Task: estimate the PBEsol result for Ge substituting for Si (site 3 of 3) in Mn3Fe8Si5 in Pm-3m (20% Ge).
Answer: electronic DOS in a window of about ±0.4 eV centered on the Fermi energy 0.683 states/eV per atom, spin polarization near the Fermi level 77.57 %, net magnetic moment of the simulation cell (spin only) 9.005 Bohr magnetons and largest single-site spin moment (m_max) 2.573 Bohr magnetons

Q: What does AM05 give for titanium monosilicide in #15?
A: The electronic DOS in a window of about ±0.4 eV centered on the Fermi energy is 0.469 states/eV per atom.

Task: estimate the rev-vdW-DF2 result for Ta substituting for Nb (site 1 of 3) in Nb5WC2N4 in Imm2 (1 in 10).
Answer: electronic DOS in a window of about ±0.4 eV centered on the Fermi energy 0.321 states/eV per atom

Task: estimate the optB88-vdW result for Ta substituting for V (9-fold site) in V3Al in P4/mmm (16.7% Ta).
Answer: electronic DOS in a window of about ±0.4 eV centered on the Fermi energy 0.861 states/eV per atom

Q: What does HISS give for Zr3Ti2Ag in P4/mmm?
A: The electronic DOS in a window of about ±0.4 eV centered on the Fermi energy is 0.771 states/eV per atom.

Q: What does r2SCAN+SOC give for magnesium on the aluminum site (MgAl) in B2 ruthenium aluminide (1 in every 16 substituted)?
A: The electronic DOS in a window of about ±0.4 eV centered on the Fermi energy is 0.781 states/eV per atom.

Q: What does MS0 give for niobium on the cobalt site (NbCo) (6-fold site) in Hf4Co7Ge6 in #229 (1 in every 14 substituted)?
A: The electronic DOS in a window of about ±0.4 eV centered on the Fermi energy is 0.499 states/eV per atom.

Task: estimate the GFN1-xTB (tight binding) result for a neutral germanium monovacancy (VGe) (site 5 of 7) in Ge13C in #119 (28-site supercell).
Answer: electronic DOS in a window of about ±0.4 eV centered on the Fermi energy 0.262 states/eV per atom

Task: estimate the PBEsol result for a neutral oxygen monovacancy (VO) in K2CuPbN6O12 in #69 (44-site supercell).
Answer: electronic DOS in a window of about ±0.4 eV centered on the Fermi energy 0.170 states/eV per atom, net magnetic moment of the simulation cell (spin only) 0.017 Bohr magnetons and largest single-site spin moment (m_max) 0.353 Bohr magnetons

Task: estimate the r2SCAN result for a neutral phosphorus monovacancy (VP) in YCo2P2 in #164 (30-site supercell).
Answer: electronic DOS in a window of about ±0.4 eV centered on the Fermi energy 0.688 states/eV per atom

Q: What does PBEsol give for NbAu2 in #139?
A: The electronic DOS in a window of about ±0.4 eV centered on the Fermi energy is 0.675 states/eV per atom.

Task: estimate the r2SCAN result for ordered InAs0.2Sb0.8 in #12.
Answer: electronic DOS in a window of about ±0.4 eV centered on the Fermi energy 0.518 states/eV per atom

Q: What does HSE06 give for germanium on the silicon site (GeSi) (next to 5 Si, 4 Ta and 1 W) in TaWSi4 in #12 (1 in every 24 substituted)?
A: The electronic DOS in a window of about ±0.4 eV centered on the Fermi energy is 0.204 states/eV per atom.

Task: estimate the PBEsol result for a neutral nitrogen monovacancy (VN) (next to 2 N, 3 Ti and 3 Zr) in ordered Hf0.25Zr0.5Ti0.25N in #156 (32-site supercell).
Answer: electronic DOS in a window of about ±0.4 eV centered on the Fermi energy 0.343 states/eV per atom

Q: What does rev-vdW-DF2 give for Al substituting for Si (site 1 of 3) in Ti3Mo2Si3C8 in P3m1 (8.33% Al)?
A: The electronic DOS in a window of about ±0.4 eV centered on the Fermi energy is 0.352 states/eV per atom.

Task: estimate the PBEsol result for neutral interstitial oxygen (O(i)) in VGa2O4 in #74 (28-site supercell) (remark: doubtful: this method may have relaxed the cell to another structure than the given one).
Answer: electronic DOS in a window of about ±0.4 eV centered on the Fermi energy 0.258 states/eV per atom and largest single-site spin moment (m_max) 1.707 Bohr magnetons